## NbTi2Ge [P2_1/m]
BEEF-vdW results
remark: doubtful: it includes the strain energy of another functional's geometry
energy of mixing from Ti3Ge and Nb3Ge in the Cmcm structure: 10.14 meV/atom